Simulation summary

Calculations on lithium orthotantalate (Li3TaO4) (space group Pmn2_1, #31) with r²SCAN yield an electron effective mass of 0.69 m0.

With GGA-PBE, we obtain for HfSi2O6 (space group C222) (at 4 GPa) an electron effective mass of 0.56 m0.

With rev-vdW-DF2, we obtain for manganese phosphorus triselenide (MnPSe3) (space group C2/m, #12) an electron effective mass of 1.51 m0.

With DFT-LDA, we obtain for CaZn3O4 (space group Amm2, #38) (+1% (010) biaxial strain) an electron effective mass of 0.24 m0.